First-principles data

DFT (LDA) predicts that monoclinic (P21/c) HfO2 with Sr on 3.12% of the cation sites and compensating vacancies on 1.56% of the O sites (clamped to the polar phase's (001) plane at +2% biaxial strain, in its own lowest orientation, one quasi-random Hf31SrO63 cell) (remark: not checked against measurements) has an orientationally averaged static dielectric constant, clamped cell of 17.4, an εr,⊥ (static, clamped), long axis and twofold axis in the film's plane of 19.8, a one third of the trace of the optical dielectric tensor of 4.90, a smallest principal component of the clamped static dielectric tensor of 14.7, an intermediate principal component of the static permittivity tensor (clamped) of 17.7 and a largest principal static dielectric constant at fixed strain of 19.8.
r2SCAN+rVV10 predicts that a free-standing (100) film of 6 cation layers cut from polar orthorhombic (Pca21) HfO2 (polar axis c, with 1 H2O taken up on each face per 25 Å² cell) (remark: not checked against measurements) has an average Bader charge per cation in cation layer 1 from each surface, both sides averaged of 2.64 e, an average Bader charge per cation in cation layer 2 from each surface, both sides averaged of 2.66 e and an average Bader charge per cation in cation layer 3 from each surface, both sides averaged of 2.66 e.